First-principles data

formula & symmetry & case & method & result \\
\hline
tetragonal Au$_2$In$_3$Sb & P-4m2 & - & r2SCAN-L & electronic density of states near the Fermi level (within about 0.2 eV) 0.399 states/eV per atom \\
orthorhombic Gd$_2$MnFe$_2$ & Immm & pressurized to 7.5 GPa & v2-sregTM & electronic density of states near the Fermi level (within about 0.2 eV) 0.974 states/eV per atom; spin polarization near E$_F$ 5.55 %; max. atomic spin moment m$_s$ 6.951 μB \\